{"formula": "orthorhombic TaNbN2", "sg": "Imm2", "xc": "PBE", "average volume per atom [Å^3/atom]": 10.9}
{"formula": "In2GaSeS3", "sg": "P3m1", "case": "+4.5% uniaxial strain along [11-20]", "xc": "r²SCAN+D3(BJ)", "average volume per atom [Å^3/atom]": 24.7}